AlAuLaMg in F-43m, no. 216 was studied in LAK, where its near-Fermi-level density of states (DOS, window half-width ≈ 0.4 eV) equals 0.375 states/eV per atom.
A (100) film of ScInN2 (about 10 Å thick ({110} on the underlying cubic axes), with Y for the outermost Sc) was studied in vdW-DF-cx, where its electron affinity χ equals 3.3 eV.
The (001) surface of BaCeO3 in Pnma (9.3 Å film) was studied in r2SCAN meta-GGA, where its E_surf equals 0.9 J m-2.
Within r2SCAN+rVV10, TiV2MoO8 in P-1 (remark: doubtful: it includes the strain energy of another functional's geometry) is found to have a formation energy from the elements of -2.7 eV per atom.
Within DFT (PBEsol), the (110) chalcopyrite SnZnAs2 surface (film thickness 8.3 Å) is found to have an E_surf of 0.6 J m-2.
CuLiO2 in C2/m, no. 12 was studied in r2SCAN+D3(BJ)-ATM, where its V/N equals 9 Å³/atom.
L12 Rh3Th was studied in r2SCAN meta-GGA, where its near-Fermi-level density of states (DOS, window half-width ≈ 0.4 eV) equals 0.890 states/eV per atom.
the (11-20) BaSi2 surface in P6/mmm, no. 191 (film thickness 8.2 Å) was studied in PBE+D3, where its near-Fermi-level density of states (DOS, window half-width ≈ 0.2 eV) equals 0.286 states/eV per atom.
Si-site P (P_Si) (site 1 of 4) in ordered Ge0.5Si2Sn0.5C2 in Cm, no. 8 (1 of 12 replaced) was studied in DFT (PBE) (remark: doubtful), where its near-Fermi-level density of states (DOS, window half-width ≈ 0.4 eV) equals 0.136 states/eV per atom.
Within PBE+D3(BJ), neutral antisite Mo on the Nb sublattice (Mo_Nb) in MoNbSe2S2 in P3m1, no. 156 (vs. pure elements, 24 atoms/cell) is found to have a formation energy E_f of 0.4 eV.
Within DFT (PBE), the (11-20) NiCoMoSi3 surface in R3m, no. 160 (film thickness 5.7 Å) (remark: doubtful: it includes the strain energy of another functional's geometry) is found to have an E_surf of 1.9 J m-2.
Within DFT (PBE), the (11-20) surface of Sn2GePb in P3m1 (6.9 Å film) is found to have an average nearest-neighbor distance of 2.910 Å, a film thickness (nucleus to nucleus) of 5.059 Å and a shortest interatomic distance d_min of 2.774 Å.
A two-dimensional crystal of ordered W0.5Mo0.5Se2 in Pmma, no. 51 (layer count 2) was studied in vdW-DF-cx, where its IP equals 5.1 eV.
A sheet of MoSeTe in P63mc (3 layers) was studied in r2SCAN+rVV10 (remark: doubtful), where its IP equals 5.7 eV.
the (110) ordered Ge0.5Si0.5O2 surface in C2221, no. 20 (film thickness 10.2 Å) was studied in DFT (PBE) (remark: doubtful: a label or description may not fit the structure that was computed), where its E_surf equals 1.0 J m-2.
Within vdW-DF-C09, Ag5Zn3 in Amm2, no. 38 (remark: doubtful: the cell and its end members may not have kept one structure) is found to have an enthalpy of mixing ΔH_mix with respect to pure P63/mmc zinc and P63/mmc silver of -76.78 meV/atom.
the (010) InTe surface in C2/m, no. 12 (film thickness 6.7 Å) was studied in DFT (PBEsol), where its average nearest-neighbor distance equals 2.761 Å, its film thickness (nucleus to nucleus) equals 4.861 Å and its shortest interatomic distance d_min equals 2.720 Å.
Within DFT (PBEsol), a neutral C interstitial in CsSrGa4H4 in P2/m (40-atom cell) is found to have a near-Fermi-level density of states (DOS, window half-width ≈ 0.4 eV) of 0.130 states/eV per atom.
Within PET-OMat-S (machine-learned potential), Al3Ni in C2/m, no. 12 is found to have a V/N of 14 Å³/atom.
Within LAK, Ru-site Mn (Mn_Ru) in AlAgRhRu in F-43m, no. 216 (1 of 8 replaced) is found to have a near-Fermi-level density of states (DOS, window half-width ≈ 0.4 eV) of 0.804 states/eV per atom, a spin polarisation in the vicinity of the Fermi level of -26.15 %, a total spin magnetic moment of the cell of 10.56 μ_B and a highest spin magnetic moment among all atomic sites of 4.093 μ_B.
Cd2Zn2HfSrSb4 in P2/m, no. 10 was studied in DFT (PBE) (remark: doubtful: it includes the strain energy of another functional's geometry), where its formation energy from the elements equals -0.2 eV per atom.
A neutral Si vacancy in C40 CrSi2 in P6222 (27-atom cell) was studied in DFT (PBE), where its mean outward relaxation of the nearest neighbours around the defect equals -0.045 Å and its maximum host-atom displacement equals 0.201 Å.
the (11-20) CSi3 surface in R3m, no. 160 (film thickness 8.2 Å) was studied in DFT (PBEsol), where its near-Fermi-level density of states (DOS, window half-width ≈ 0.2 eV) equals 0.288 states/eV per atom.
Within r2SCAN+D3(BJ), a two-dimensional crystal of BiTeCl in P63mc, no. 186 (layer count 2) (remark: doubtful) is found to have an IP of 7.1 eV.
the (100) TlSe-type InTlS2 surface (film thickness 11.6 Å) was studied in r2SCAN+rVV10, where its electron affinity χ equals 4.7 eV.
Within BLYP, the (11-20) GeSiCSn surface in R3m, no. 160 (film thickness 5.6 Å) is found to have a near-Fermi-level density of states (DOS, window half-width ≈ 0.2 eV) of 0.435 states/eV per atom.
the (100) BiCuOTe surface in P4/nmm, no. 129 (film thickness 4.0 Å) was studied in r2SCAN meta-GGA, where its IP equals 3.7 eV.
the (11-20) Ti2NO surface in R-3m, no. 166 (film thickness 9.0 Å) was studied in DFT-LDA (remark: doubtful: it includes the strain energy of another functional's geometry), where its E_surf equals 2.8 J m-2.
Within DFT-LDA, C substituting for N (site 3 of 3) in Ga3AlN3As in P3m1 (1 in 12) (remark: doubtful: it includes the strain energy of another functional's geometry) is found to have an energy of substitution of 1.9 eV.
Within PET-OMat-S (machine-learned potential), PtNiSi2 in Pmn21 is found to have a V/N of 14 Å³/atom.
the (010) Co2Fe2Mn surface in Imm2, no. 44 (film thickness 6.9 Å) was studied in r2SCAN meta-GGA, where its near-Fermi-level density of states (DOS, window half-width ≈ 0.2 eV) equals 0.802 states/eV per atom, its spin polarisation in the vicinity of the Fermi level equals -58.09 % and its highest spin magnetic moment among all atomic sites equals 3.678 μ_B.
Within DFT (PBEsol), a neutral Ga-on-P antisite (site 4 of 5) in GaAl4P5 in Cm (30-atom cell) is found to have a mean outward relaxation of the nearest neighbours around the defect of 0.092 Å and a maximum host-atom displacement of 0.173 Å.